Computed values

Fe2NbSb (Fm-3m, cubic) by r2SCAN+rVV10 -> atomic volume 14.5 A^3/atom
ScV3O6 (P1, triclinic) by r2SCAN+U -> maximum local moment m_max 1.52 μ_B, magnetisation μ0M 0.00 T
Ni3MoO6 (C2/m, monoclinic) by r2SCAN+U -> atomic volume 11.1 A^3/atom
VMn3Pd2 (Cmmm, orthorhombic) by DFT (r2SCAN) -> net magnetization 1.58 μ_B/atom
B5C38N5 (Cm, monoclinic) by hybrid DFT (HSE06) -> computed Eg^dir 0.33 eV
BiP2O6F (P21/m, monoclinic) by r2SCAN+rVV10 -> formation energy per atom -2.26 eV/atom
Na9ZnFe10Se12S8 (I-4, tetragonal) by r2SCAN+rVV10 -> net magnetization 0.03 μ_B/atom
DyFe3Co2 (P6/mmm), compare: mixture by DFT (PBEsol) (remark: 4f levels left out) -> volume calculated with the PBEsol functional 13.63 A^3/atom, formation energy calculated with the PBEsol functional -0.055 eV/atom
MgPNS2 (Pna21, orthorhombic) by r2SCAN+rVV10 -> density 2.45 g/cm^3, energy above the convex hull of competing phases 95 meV/atom, E_coh per atom 4.15 eV/atom
Li4C3 (C2/m, monoclinic) by DFT (r2SCAN) -> bulk modulus 63 GPa
W5AuBi (P3m1, trigonal) by DFT (r2SCAN) -> net magnetization 0.00 μ_B/atom
gallium (Ga) (Immm, orthorhombic), treated as non-magnetic by DFT (r2SCAN) -> density 5.71 g/cm^3, E_coh per atom 2.80 eV/atom, density of states at the Fermi level 0.284 per eV per atom [experiment: Ga (Cmce): density 5.9037 g/cm³ (302.9 K, solid at the melting point), cohesive energy 276 kJ/mol (heat of atomization)]
aluminum sulfide (Al2S3) (I-42d, tetragonal), start: HSE06 by derived from G0W0 from HSE06 -> band gap increase from HSE06 to G0W0 1.96 eV
Ba2Hg6ScCr3Os4O24 (R-3, rhombohedral), (11-20) surface plane by r2SCAN+rVV10 -> surface energy 1.32 J/m^2
Ba2CuZrN3 (Pmma, orthorhombic) by DFT (r2SCAN) -> density 5.53 g/cm^3, energy above the convex hull of competing phases 75 meV/atom, E_coh per atom 5.02 eV/atom
AlPON2 (C2/c, monoclinic), (0 1 0) surface plane by DFT (r2SCAN) -> surface energy 1.37 J/m^2
Be2GeO4 (I-42d, tetragonal), (1 0 1) surface plane by DFT (r2SCAN) -> surface energy 1.27 J/m^2
Mg15Mo4O21 (P63/mcm) by r2SCAN+U -> density 4.46 g/cm^3, energy above the convex hull of competing phases 49 meV/atom
TlYNbO2 (P-3m1, trigonal) by DFT (r2SCAN) -> formation energy per atom -2.06 eV/atom
Sc2TiAl (I4/mmm, tetragonal) by DFT (r2SCAN) -> density 3.40 g/cm^3, energy above the convex hull of competing phases 79 meV/atom, E_coh per atom 4.30 eV/atom, density of states at the Fermi level 0.42 per eV per atom
Ac2NI3 (Pbcn, orthorhombic) by a fit to the RPA's screening (on r2SCAN's bands) -> screening wavenumber 1.23 Å⁻¹
AsTe (P21/c, monoclinic) by r2SCAN+rVV10 -> formation energy per atom 0.05 eV/atom
Na3As-type lithium phosphide by hybrid DFT (HSE06) -> computed electronic band gap 1.30 eV
ordered LiBa3.5Sr0.5MnWTeO12 (R3m, rhombohedral) by r2SCAN+U -> maximum local moment m_max 4.19 μ_B, magnetisation μ0M 0.00 T, energy gain of the FM state over the most stable alternative spin configuration -8 meV per magnetic atom